First-principles data

According to BEEF-vdW on rev-vdW-DF2 geometries, an ordered monolayer of the alcohol C10H5F17O (R-OH → RO* + H*, R = 1H,1H,2H,2H-perfluorodecyl, H* on a surface anion) on pristine α-Al$_{2}$O$_{3}$(1$\bar{1}$02) (remark: not checked against measurements; a small difference, which magnifies errors) has a differential reaction energy per molecule from 2.05 to 2.74 molecules/nm² (negative = favorable) of -1.9 eV and a differential reaction energy per molecule from 2.74 to 3.08 molecules/nm² (negative = favorable) of -3.1 eV.
According to BEEF-vdW on rescaled rev-vdW-DF2 geometries, subsurface interstitial F under the Al-terminated RuAl(100) surface (the most weakly bound atom of an adsorbed layer of 9.8 F atoms/nm² (7 per cell), with the others left on the surface, most stable site 2.15 to 4.3 Å deep) (remark: the same calculation in rev-vdW-DF2 missed its lab check on pure metals) has an E − E(F on surface) of 5.09 eV.
At the HSE06 + one-dimensional multiphonon theory level, Be on Ga's site next to F on N's site in wurtzite GaN (P63mc) (net spin 1 μB at charge 0 and 0 μB at charge -1) (remark: one charge is never the lowest (negative U); other routes probably dominate; such values missed their lab check badly, and real capture can be far faster) shows a direct nonradiative multiphonon hole capture cross section at T = 300 K, initial charge state -1 of 4.3e-21 cm², a direct nonradiative multiphonon hole capture cross section at T = 150 K, initial charge state -1 of 3.4e-22 cm², a direct nonradiative multiphonon hole capture cross section at T = 450 K, initial charge state -1 of 4.5e-20 cm², a hole trapping coefficient at 300 K via direct multiphonon emission, trap charge state -1 prior to capture of 4.3e-14 cm³/s and an activation energy of the hole capture cross section near 300 K for charge state -1 of 0.13 eV.
At the r2SCAN+rVV10 on rescaled r2SCAN geometries level, Ar migration by the interstitial mechanism in Ta2N (P-31m) (remark: not checked against measurements; the lowest interstitial has a host atom off its site, which may take a high barrier to reach; in the undisturbed crystal it would dissolve less, bind to vacancies more strongly and perhaps move faster; the small cell strains the saddle, raising its energy) shows a migration energy E$_{m}$ within the (001) plane excluding ZPE of 0.99 eV and an energy barrier to diffusion parallel to the (001) plane with zero-point vibrational energy from r2SCAN of 0.98 eV.